{"compound": "Hf3S5Se", "system": "sheet, +1.5% biaxial strain in its plane", "method": "rev-vdW-DF2", "E_vac − E_CBM [eV]": 5.2}